Simulation summary

- SbAlTe<sub>3</sub> (space group P2<sub>1</sub>/m, no. 11), (010)-oriented surface, 6.1 Å film: LDA calculated band gap 0.90 eV
- Rh<sub>5</sub>Co (space group P-3m1, no. 164), (10-10)-oriented surface, 6.9 Å film: HSE06 calculated band gap 0.00 eV